Simulation summary

When the (1 1 0) surface plane of Li9Al4 (P-1) (film thickness 8.7 Å) is calculated with GGA-PBEsol, the density of states within about 0.2 eV of the Fermi energy is 0.438 states/eV per atom.